Computed values

Sc2IrAgAl4 (Amm2, orthorhombic), (010) in-plane biaxial strain of -1% / TM / theoretical bandgap energy: 0.00 eV
FeZn6 (Fm-3m, cubic), nonmagnetic calculation / MS2 / electronic density of states near the Fermi level (within about 0.4 eV): 0.432 states/eV per atom / E − E_FM (reference started ferromagnetic): 155.5 meV per Fe atom
CaLiP (P63/mmc) / LDA / ΔH_f: -1.09 eV/atom
YbNiAs (P-62m), at 6 GPa / MACE-MPA-0 (machine-learned potential) / atomic volume: 16.4 Å3/atom